DFT results

Au2AgIn (Pmm2); WC; formation energy from the elements: -0.14 eV per atom
NbSTe (R3m); DFT-LDA; calculated band gap: 0.00 eV
InGaS2, sheet; HSE06 hybrid DFT (remark: doubtful); IP: 7.09 eV
GaAlNAs (P3m1); PET-OMat-S (machine-learned potential); volume: 17.1 Å³ per atom
Mo2Ni2Cu2AlIr (Pmmm), 1 + 1 superlattice; PET-OMat-S (machine-learned potential); bulk modulus B_0: 200 GPa
ordered Cd0.5Zn0.5Se (P63mc); GGA-PBE; formation energy from the elements: -0.64 eV per atom
InAlN2 (I-42d); GGA-PBE; a-axis length: 4.745 Å; unit-cell parameter c: 9.276 Å; mass density: 5.401 g/cm3; mean NN distance: 1.980 Å; mean interatomic distance between aluminum and its 4 nearest neighbouring atoms: 1.912 Å
Co2Cu2AlGaAs2 (P21), SL with (m, n) = (2, 2); GGA-PBE; volume: 14.1 Å³ per atom
ordered HgS0.5Se0.5 (P3m1); PET-OMAD-S (machine-learned potential); formation energy from the elements: -0.19 eV per atom
wurtzite AlAs (P63mc); HSE06 hybrid DFT; calculated band gap: 2.42 eV [lab value: AlAs (zinc blende, F-43m): band gap 2.2 eV (300 K)]
WSSe, 2D slab, bilayer, one layer rotated by 180°, Se directly above S; HSE06@PBE; calculated band gap: 1.66 eV
GeGaSbTe4, 2D slab, bilayer, one layer rotated by 180°, Te directly above Ga; rVV10; a-axis length: 4.155 Å; mean NN distance: 2.910 Å; vertical height h between the lowest and highest atoms: 25.28 Å; centre-to-centre interlayer spacing: 14.16 Å
Nb2S2TeSe (R3m), SL with (m, n) = (1, 1); PBE+D3(BJ); mass density: 6.128 g/cm3; mean NN distance: 2.539 Å; a-axis length: 3.409 Å; unit-cell parameter c: 36.88 Å; mean interatomic distance between selenium and its 3 nearest neighbouring atoms: 2.612 Å; mean interatomic distance between tellurium and its 3 nearest neighbouring atoms: 2.802 Å
GeBiSbTe4, 2D slab, bilayer, one layer rotated by 180°, Te over deeper-lying Te; DFT-LDA; calculated band gap: 0.00 eV
Sn4SSe2Te (Pm); DFT-LDA; reciprocal of the direction-averaged inverse hole effective mass: 0.377 m₀
TaVNb2N4 (Pmm2), SL with (m, n) = (2, 2); AM05; formation energy from the elements: -1.46 eV per atom
PbGeSe2Te, sheet, two layers, turned 180°, Se over Te; rVV10; mean density of states in a window of roughly ±0.2 eV centred on E_F: 0.756 states/eV per atom; binding energy per unit area between the two layers: 0.472 J m⁻²
PtAu (P4/mmm), 3 + 3 superlattice; GGA-PBE; ρ × λ parallel to the c axis: 12.04 10⁻¹⁶ Ω m²
Hf3Zr3C2N2 (R-3), 2 + 2 superlattice; GGA-PBEsol; mean density of states in a window of roughly ±0.4 eV centred on E_F: 0.571 states/eV per atom
HCdOCl (P63mc); GGA-PBE; calculated band gap: 2.45 eV
Mn3Fe3SnGe (P-6m2), 1 + 1 superlattice; GGA-PBE; magnetic moment: 1.36 μB/atom
AuCu3-type ThSn3 (Pm-3m); r2SCAN meta-GGA; formation energy from the elements: -0.42 eV per atom
Bi2SeTe2, sheet, two layers, turned 180°, Te over Se; PBE+D3; calculated minimum direct energy gap: 0.635 eV
Co2PtCu (P2/m); SevenNet-l3i5 (machine-learned potential); Debye temperature (elastic): 329.2 K